Calculated properties

* MgPt2Ga intermetallic (No. 194), neutral missing Mg atom (VMg), supercell of 32 atoms: DFT (r2SCAN) average DOS within approximately ±0.4 eV of the Fermi level 0.384 states/eV per atom
* niobium vanadium boride NbV3B4 (No. 8): AM05 average DOS within approximately ±0.4 eV of the Fermi level 0.333 states/eV per atom
* Co3Si3Ge (No. 8): DFT (PBEsol) average DOS within approximately ±0.4 eV of the Fermi level 0.753 states/eV per atom, ω_max(Γ) of the simulation cell 411.5 cm-1
* Ti2ZnGa intermetallic (No. 123), Pb on the Ga site (PbGa), site fraction 1/8: vdW-DF3-opt1 average DOS within approximately ±0.4 eV of the Fermi level 0.877 states/eV per atom
* manganese ruthenium phosphide MnRuP4 (No. 10): vdW-DF-cx average DOS within approximately ±0.4 eV of the Fermi level 0.393 states/eV per atom, spin polarization near E_F -55.16 %, maximum site-projected spin moment 1.032 μ_B
* Ni2InSn intermetallic (No. 25), neutral Sn on the In site (SnIn) (next to 1 In, 6 Ni and 2 Sn), supercell of 24 atoms: MS1 average DOS within approximately ±0.4 eV of the Fermi level 0.502 states/eV per atom
* tantalum niobium carbide Ta3Nb2C5 (No. 71): BEEF-vdW average DOS within approximately ±0.4 eV of the Fermi level 0.349 states/eV per atom
* alpha-Sn (No. 227), C substitutional (CSn), site fraction 1/32: vdW-DF3-opt1 average DOS within approximately ±0.4 eV of the Fermi level 0.137 states/eV per atom